Computed values

We ran transition-state theory on ωB97M-V//r²SCAN+rVV10 on the reaction BuSH → SBu* + H* (by S-H scission; BuSH = butanethiol) on amorphous HfO2 surface with 6.7 F atoms per nm² (in-plane cell area 1.19 nm², pressure of the gas 10 Pa) (remark: r2SCAN+rVV10 missed its lab check on sticking probabilities; includes a rearrangement of the surface; one patch of a glass that a learned potential made; the product can fall back, so it assumes a further step that takes 1 s; the slab has a lower form; with estimated vibrations) and found that its log10 of the net rate per site in s⁻¹, ignoring competing reactions (150 °C) is -11.0, its log10 of the net rate per site in s⁻¹, ignoring competing reactions (250 °C) is -10.5, its log10 of the net rate per site in s⁻¹, ignoring competing reactions (350 °C) is -11.1 and its log10 of the net rate per site in s⁻¹, ignoring competing reactions (450 °C) is -11.5.
We ran transition-state theory on r²SCAN+rVV10 on the reaction C3H9OSi* + H2 → C3H10OSi + H* at a full inhibitor layer of (dimethylamino)trimethylsilane (bound by SiMe3(NMe2) + H* → SiC3H9* + C2H7N; 2.7 per nm²) on amorphous Al2O3 with 7.2 OH/nm² (in-plane cell area 1.11 nm², pressure of the gas 10 Pa) (remark: this method missed its lab check on layers' densities and losses; one patch of a glass that a learned potential made; the slab has a lower form) and found that its log10 of the net rate per site in s⁻¹, ignoring competing reactions (150 °C) is -20.6, its log10 of the net rate per site in s⁻¹, ignoring competing reactions (250 °C) is -16.1, its log10 of the net rate per site in s⁻¹, ignoring competing reactions (350 °C) is -13.1 and its log10 of the net rate per site in s⁻¹, ignoring competing reactions (450 °C) is -11.0.
When the reaction Ta(NMe2)5 → C10H29N5Ta* + H* (by C-H scission, with the H going to the surface's N; Ta(NMe2)5 = pentakis(dimethylamido)tantalum) on bare TiN(100) (1.16 nm² cell, gas at 10 Pa) is calculated with transition-state theory on optB88-vdW//r²SCAN+rVV10 (remark: r2SCAN+rVV10 missed its lab check on sticking probabilities; crowded by its periodic images; the product can fall back, so it assumes a further step that takes 1 s; with estimated vibrations), the log10 of the net rate per site in s⁻¹, ignoring competing reactions (150 °C) is -7.6, the log10 of the net rate per site in s⁻¹, ignoring competing reactions (250 °C) is -9.3, the log10 of the net rate per site in s⁻¹, ignoring competing reactions (350 °C) is -10.7 and the log10 of the net rate per site in s⁻¹, ignoring competing reactions (450 °C) is -11.7.
We ran transition-state theory on rev-vdW-DF2//r²SCAN+rVV10 on the reaction O-H* + Ru(cymene)(chd) → O-Ru(chd)(cymene·H)* (Ru(cymene)(chd) = (1,3-cyclohexadiene)(p-cymene)ruthenium) at a full inhibitor layer of acetic acid (bound by AcOH + OH* → C2H3O2* + H2O; 0.7 per nm²) on methylated amorphous SiO2 (a model of SiOCH), with 2.8 Si-CH3 and 1.4 OH per nm² (1.45 nm² cell, gas at 10 Pa) (remark: not checked against measurements; an unconfirmed saddle; one patch of a glass that a learned potential made; the product can fall back, so it assumes a further step that takes 1 s; the slab may have a lower form; with estimated vibrations) and found that its log10 of the net rate per site in s⁻¹, ignoring competing reactions (150 °C) is -26.6, its log10 of the net rate per site in s⁻¹, ignoring competing reactions (250 °C) is -24.7 and its log10 of the net rate per site in s⁻¹, ignoring competing reactions (350 °C) is -23.3.
When the reaction C4H10O3P* + H2O → BuPO3H2 + OH* at a full inhibitor layer of butylphosphonic acid (bound by BuPO3H2 → PC4H10O3* + ½ H2; 5.9 per nm²) on Mo(110) (clean surface) (in-plane cell area 1.54 nm², pressure of the gas 10 Pa) is calculated with transition-state theory on r²SCAN+rVV10 (remark: this method missed its lab check on layers' densities and losses; a higher saddle may lie on the way; includes a rearrangement of the surface; other bonds change too; the loss may only thin the layer), the log10 of the net rate per site in s⁻¹, ignoring competing reactions (150 °C) is -6.5, the log10 of the net rate per site in s⁻¹, ignoring competing reactions (250 °C) is -5.2, the log10 of the net rate per site in s⁻¹, ignoring competing reactions (350 °C) is -4.2 and the log10 of the net rate per site in s⁻¹, ignoring competing reactions (450 °C) is -3.5.
When the reaction HfCl4 → HfCl3* + Cl* at a full inhibitor layer of benzotriazole (bound by benzotriazole → C6H5N3*; 1.9 per nm²), less one molecule per cell, on Ru(0001) (clean surface) (in-plane cell area 1.57 nm², pressure of the gas 10 Pa) is calculated with transition-state theory on r²SCAN+rVV10 (remark: not checked against measurements; the product can fall back, so it assumes a further step that takes 1 s; with estimated vibrations), the log10 of the net rate per site in s⁻¹, ignoring competing reactions (150 °C) is -0.4, the log10 of the net rate per site in s⁻¹, ignoring competing reactions (250 °C) is -0.2 and the log10 of the net rate per site in s⁻¹, ignoring competing reactions (350 °C) is 0.0.
We ran transition-state theory on r²SCAN+rVV10 on the reaction N-H* + MoCl5 → N-MoCl4* + HCl at a full inhibitor layer of CF3COOH (bound by CF3COOH + NH2* → C2O2F3* + NH3; 3.4 per nm²), less one molecule per cell, on a-Si3N4 surface bearing 4.3 NH2 groups and 4.3 NH groups per nm² (in-plane cell area 1.16 nm², pressure of the gas 10 Pa) (remark: not checked against measurements; its edge-sharing tetrahedra may be unusually reactive; one patch of a glass that a learned potential made; the slab has a lower form; with estimated vibrations) and found that its log10 of the net rate per site in s⁻¹, ignoring competing reactions (250 °C) is -2.6, its log10 of the net rate per site in s⁻¹, ignoring competing reactions (400 °C) is -2.2 and its log10 of the net rate per site in s⁻¹, ignoring competing reactions (550 °C) is -2.0.
We ran transition-state theory on rev-vdW-DF2//r²SCAN+rVV10 on the reaction ethanedithiol → S* + C2H4* + S* + H* + H* (in which further bonds part too; ethanedithiol = 1,2-ethanedithiol) on W(110) (clean surface) (in-plane cell area 1.13 nm², pressure of the gas 10 Pa) (remark: this method missed its lab check on sticking probabilities; other bonds change too; the saddle covers only part of the step; the saddle may be that of another motion; with estimated vibrations) and found that its log10 of the net rate per site in s⁻¹, ignoring competing reactions (150 °C) is 4.4, its log10 of the net rate per site in s⁻¹, ignoring competing reactions (250 °C) is 4.4, its log10 of the net rate per site in s⁻¹, ignoring competing reactions (350 °C) is 4.3 and its log10 of the net rate per site in s⁻¹, ignoring competing reactions (450 °C) is 4.3.
We ran transition-state theory on optB88-vdW//r²SCAN+rVV10 on the reaction HfI4 → HfI3* + I* at a full inhibitor layer of butanethiol (bound by BuSH → C4H9S* + ½ H2; 6.1 per nm²), less one molecule per cell, on Cu(111) (clean surface) (in-plane cell area 1.48 nm², pressure of the gas 10 Pa) (remark: not checked against measurements; from a constrained structure, not a true saddle; includes a rearrangement of the surface; the inhibitors move aside, over an unknown barrier; the product can fall back, so it assumes a further step that takes 1 s; the top may be a constrained point on the way into the layer; with estimated vibrations) and found that its log10 of the net rate per site in s⁻¹, ignoring competing reactions (150 °C) is -15.6, its log10 of the net rate per site in s⁻¹, ignoring competing reactions (250 °C) is -15.2 and its log10 of the net rate per site in s⁻¹, ignoring competing reactions (350 °C) is -14.9.